Simulation summary

glassy Si0.55Al0.27Y0.18O1.29N0.32 was studied in a learned potential, where its mass density (ρ) equals 3.143 g cm⁻³, its atom density equals 77.40 atoms/nm³ and its mean cationic coordination number equals 4.513. Within r²SCAN, amorphous Fe67B27Co6 (remark: a learned potential made the glass) is found to have a mass density (ρ) of 7.295 g cm⁻³, a mean coordination number ⟨r⟩ of 12.1, a bond length (mean) of 2.429 angstrom and a formation energy E_f of -0.0168 eV/atom. melt-quenched amorphous Ni62B38 was studied in r²SCAN (remark: a learned potential made the glass), where its mass density (ρ) equals 7.662 g cm⁻³, its mean coordination number ⟨r⟩ equals 11.3, its bond length (mean) equals 2.292 angstrom and its formation energy E_f equals -0.165 eV/atom. Within r²SCAN, glassy W45B40Ta9Mo6 (remark: a learned potential made the glass) is found to have a mass density (ρ) of 14.80 g cm⁻³, a mean coordination number ⟨r⟩ of 11.4, a bond length (mean) of 2.591 angstrom and a formation energy E_f of -0.0641 eV/atom. Within r2SCAN+rVV10, glassy Se65Sb30As5 (remark: a learned potential made the glass) is found to have a mass density (ρ) of 5.031 g cm⁻³, an elastic modulus of 19.0 GPa, a bond length (mean) of 2.592 angstrom and a formation energy E_f of -0.128 eV/atom. glassy P2O5-doped SiO2 (2.6 mol% P2O5) was studied in r2SCAN+rVV10 (remark: a learned potential made the glass), where its mass density (ρ) equals 2.238 g cm⁻³, its elastic modulus equals 61.7 GPa, its mean cationic coordination number ⟨CN⟩ equals 3.99, its bond length (mean) equals 1.619 angstrom and its formation energy E_f equals -2.91 eV/atom. melt-quenched amorphous Zr50Ti31Al19 was studied in r²SCAN (remark: a learned potential made the glass), where its mass density (ρ) equals 5.430 g cm⁻³, its mean coordination number ⟨r⟩ equals 12.2, its bond length (mean) equals 3.045 angstrom and its formation energy E_f equals -0.0645 eV/atom. amorphous La50Bi39Hf11 oxide was studied in r2SCAN+rVV10 (remark: a learned potential made the glass), where its mass density (ρ) equals 7.394 g cm⁻³, its elastic modulus equals 61.1 GPa, its mean cationic coordination number ⟨CN⟩ equals 5.69, its bond length (mean) equals 2.347 angstrom and its formation energy E_f equals -2.77 eV/atom. amorphous Ca68Zr20Mg12 was studied in r²SCAN (remark: a learned potential made the glass), where its mass density (ρ) equals 2.180 g cm⁻³, its mean coordination number ⟨r⟩ equals 12.2, its bond length (mean) equals 3.715 angstrom and its formation energy E_f equals 0.136 eV/atom. glassy TiO2-SiO2-Nb2O5 (molar ratio 60.7:34.6:4.7) was studied in r2SCAN+rVV10 (remark: a learned potential made the glass), where its mass density (ρ) equals 3.299 g cm⁻³, its elastic modulus equals 82.4 GPa, its mean cationic coordination number ⟨CN⟩ equals 4.86, its bond length (mean) equals 1.826 angstrom and its formation energy E_f equals -3.11 eV/atom. Within r2SCAN+rVV10, glassy HfO2-Ta2O5-ZrO2 (molar ratio 66.2:27.4:6.4) (remark: a learned potential made the glass) is found to have a mass density (ρ) of 8.621 g cm⁻³, an elastic modulus of 131 GPa, a mean cationic coordination number ⟨CN⟩ of 6.27, a bond length (mean) of 2.061 angstrom and a formation energy E_f of -3.40 eV/atom. glassy SiO2-Al2O3 (molar ratio 83:17) was studied in r2SCAN+rVV10 (remark: a learned potential made the glass), where its mass density (ρ) equals 2.374 g cm⁻³, its elastic modulus equals 74.1 GPa, its mean cationic coordination number ⟨CN⟩ equals 4.05, its bond length (mean) equals 1.662 angstrom and its formation energy E_f equals -3.00 eV/atom. Within r²SCAN, amorphous W69Cu22Ta9 (remark: a learned potential made the glass) is found to have a mass density (ρ) of 16.73 g cm⁻³, a mean coordination number ⟨r⟩ of 12.5, a bond length (mean) of 2.816 angstrom and a formation energy E_f of 0.415 eV/atom. Within r2SCAN+rVV10, amorphous Ag18Te82 (remark: a learned potential made the glass) is found to have a mass density (ρ) of 6.463 g cm⁻³, an elastic modulus of 28.0 GPa, a mean coordination number ⟨r⟩ of 3.36, a bond length (mean) of 2.883 angstrom and a formation energy E_f of 0.0770 eV/atom. glassy Si0.95Zr0.05O1.33N0.44 was studied in r2SCAN+rVV10 (remark: a learned potential made the glass), where its mass density (ρ) equals 2.578 g cm⁻³, its elastic modulus equals 98.3 GPa, its mean cationic coordination number ⟨CN⟩ equals 4.06, its bond length (mean) equals 1.683 angstrom and its formation energy E_f equals -2.42 eV/atom. Within r2SCAN+rVV10, amorphous La50Nb42Zr8 oxide (remark: a learned potential made the glass) is found to have a mass density (ρ) of 5.591 g cm⁻³, an elastic modulus of 78.8 GPa, a mean cationic coordination number ⟨CN⟩ of 6.57, a bond length (mean) of 2.278 angstrom and a formation energy E_f of -3.41 eV/atom. Within r2SCAN+rVV10, amorphous Pb50Te50 oxide (remark: a learned potential made the glass) is found to have a mass density (ρ) of 6.997 g cm⁻³, an elastic modulus of 32.5 GPa, a mean cationic coordination number ⟨CN⟩ of 4.50, a bond length (mean) of 2.261 angstrom and a formation energy E_f of -1.22 eV/atom. amorphous Si71B24Ti5 oxide was studied in r2SCAN+rVV10 (remark: a learned potential made the glass), where its mass density (ρ) equals 2.114 g cm⁻³, its elastic modulus equals 51.8 GPa, its mean cationic coordination number ⟨CN⟩ equals 3.78, its bond length (mean) equals 1.582 angstrom and its formation energy E_f equals -2.87 eV/atom. Within r2SCAN+rVV10, glassy Si0.95Al0.05O0.91N0.71 (remark: a learned potential made the glass) is found to have a mass density (ρ) of 2.632 g cm⁻³, an elastic modulus of 141 GPa, a mean cationic coordination number ⟨CN⟩ of 3.98, a bond length (mean) of 1.693 angstrom and a formation energy E_f of -2.01 eV/atom. glassy Si0.95B0.05O1.09N0.59 was studied in r2SCAN+rVV10 (remark: a learned potential made the glass), where its mass density (ρ) equals 2.546 g cm⁻³, its elastic modulus equals 123 GPa, its mean cationic coordination number ⟨CN⟩ equals 3.93, its bond length (mean) equals 1.664 angstrom and its formation energy E_f equals -2.15 eV/atom. glassy La2O3-HfO2-Bi2O3 (molar ratio 35.7:57.1:7.1) was studied in r2SCAN+rVV10 (remark: a learned potential made the glass), where its mass density (ρ) equals 7.664 g cm⁻³, its elastic modulus equals 96.8 GPa, its mean cationic coordination number ⟨CN⟩ equals 6.35, its bond length (mean) equals 2.323 angstrom and its formation energy E_f equals -3.52 eV/atom. glassy B2O3-SiO2-P2O5 (molar ratio 54.8:41.3:4) was studied in r2SCAN+rVV10 (remark: a learned potential made the glass), where its mass density (ρ) equals 2.066 g cm⁻³, its elastic modulus equals 37.2 GPa, its mean cationic coordination number ⟨CN⟩ equals 3.32, its bond length (mean) equals 1.456 angstrom and its formation energy E_f equals -2.63 eV/atom. glassy Ta2O5-Al2O3-La2O3-SiO2 (molar ratio 41.9:29.5:19:9.5) was studied in a learned potential, where its mass density (ρ) equals 6.058 g cm⁻³, its atom density equals 72.81 atoms/nm³ and its mean cationic coordination number equals 5.623. Within r2SCAN+rVV10, glassy SiO2-B2O3-Li2O (molar ratio 64.9:18.2:16.9) (remark: a learned potential made the glass) is found to have a mass density (ρ) of 2.191 g cm⁻³, an elastic modulus of 59.5 GPa, a mean cationic coordination number ⟨CN⟩ of 3.69, a bond length (mean) of 1.655 angstrom and a formation energy E_f of -2.76 eV/atom. melt-quenched amorphous Fe60Co20B14Si6 was studied in r²SCAN (remark: a learned potential made the glass), where its mass density (ρ) equals 7.461 g cm⁻³, its mean coordination number ⟨r⟩ equals 12.3, its bond length (mean) equals 2.490 angstrom and its formation energy E_f equals -0.00970 eV/atom. glassy SiO2-P2O5-CaO (molar ratio 75.4:9.3:15.3) was studied in r2SCAN+rVV10 (remark: a learned potential made the glass), where its mass density (ρ) equals 2.450 g cm⁻³, its elastic modulus equals 64.8 GPa, its mean cationic coordination number ⟨CN⟩ equals 4.28, its bond length (mean) equals 1.756 angstrom and its formation energy E_f equals -2.91 eV/atom. Within r2SCAN+rVV10, glassy B2O3-SiO2 (molar ratio 51.5:48.5) (remark: a learned potential made the glass) is found to have a mass density (ρ) of 1.976 g cm⁻³, an elastic modulus of 25.0 GPa, a mean cationic coordination number ⟨CN⟩ of 3.31, a bond length (mean) of 1.463 angstrom and a formation energy E_f of -2.67 eV/atom. amorphous Ca70Mg25La5 was studied in r²SCAN (remark: a learned potential made the glass), where its mass density (ρ) equals 1.804 g cm⁻³, its mean coordination number ⟨r⟩ equals 12.3, its bond length (mean) equals 3.758 angstrom and its formation energy E_f equals 0.0349 eV/atom. Within r2SCAN+rVV10, amorphous Zn45Ge30W14In11 oxide (remark: a learned potential made the glass) is found to have a mass density (ρ) of 5.641 g cm⁻³, an elastic modulus of 70.6 GPa, a mean cationic coordination number ⟨CN⟩ of 4.60, a bond length (mean) of 1.935 angstrom and a formation energy E_f of -1.80 eV/atom. amorphous Ge41Se59 was studied in r2SCAN+rVV10 (remark: a learned potential made the glass), where its mass density (ρ) equals 4.482 g cm⁻³, its elastic modulus equals 21.2 GPa, its mean coordination number ⟨r⟩ equals 2.79, its bond length (mean) equals 2.423 angstrom and its formation energy E_f equals -0.171 eV/atom. Within r²SCAN, melt-quenched amorphous B10Co30Fe60 (remark: a learned potential made the glass) is found to have a mass density (ρ) of 7.825 g cm⁻³, a mean coordination number ⟨r⟩ of 12.5, a bond length (mean) of 2.518 angstrom and a formation energy E_f of 0.0528 eV/atom. Within r2SCAN+rVV10, glassy Al0.46Ca0.25Sr0.22Si0.07O0.72N0.39 (remark: a learned potential made the glass) is found to have a mass density (ρ) of 3.374 g cm⁻³, an elastic modulus of 101 GPa, a mean cationic coordination number ⟨CN⟩ of 4.87, a bond length (mean) of 2.205 angstrom and a formation energy E_f of -2.50 eV/atom.